Simulation summary

AlIn₂P₂As (space group P3m1) by GFN1-xTB (tight binding) -> elastic stiffness c44 18.51 GPa, Voigt-Reuss-Hill Poisson ratio ν_VRH 0.350, Vickers hardness H_V from an empirical formula 3.251 GPa, isotropic aggregate V_P 4.581 km/s, polycrystalline transverse sound velocity 2.202 km/s, θ_D from elastic constants 253.7 K